Zn(C₂H₅)₂* → Zn(C₂H₅)* + C₂H₅* on Mo(110) precovered with 10.7 F atoms/nm², 1.12 nm² surface supercell / optB88-vdW//rev-vdW-DF2 (remark: the same calculation in rev-vdW-DF2 missed its lab check on clean surfaces' barriers; the layer rearranges into a higher form than its reference, and a lower one may exist; an adsorbed state may be short-lived; the layer has a lower arrangement that the search missed; no saddle, as the path falls straight to the products) / forward barrier on the proposed reaction coordinate, measured from the adsorbed reactant 0.11 eV
cyclo[CCCCHCHCH]_ad → CCHCHCHCC_ad on the (10-15) surface of Ru / rev-vdW-DF2 (remark: this method missed its lab check; no saddle, as the path falls straight to the products) / forward barrier on the proposed reaction coordinate, measured from the adsorbed reactant 0.50 eV
reaction IrO(Cp)* → IrO* + (Cp)* on Ir(211) / optB88-vdW//rev-vdW-DF2 (remark: the same calculation in rev-vdW-DF2 missed its lab check; no saddle, as the path falls straight to the products; the top lies below the separated reactants or products) / forward barrier on the proposed reaction coordinate, measured from the adsorbed reactant -0.05 eV
the reaction MoO2* → MoO* + O* on Si-terminated tetragonal MoSi2(112) precovered with 16.9 Si per nm², 1.24 nm² cell / r²SCAN+rVV10//rev-vdW-DF2 (remark: the same calculation in rev-vdW-DF2 missed its lab check on clean surfaces' barriers; the surface itself rearranges; the layer rearranges into a lower form than its reference; the layer has a lower arrangement that the search missed; the barrier may be far too high, as the path may not begin at the reactant's lowest pose; counts from the reactant's rearranged layer; no saddle was found on the path) / forward barrier on the proposed reaction coordinate, measured from the adsorbed reactant 1.33 eV / peak energy of the proposed pathway relative to the adsorbed products at infinite separation 1.46 eV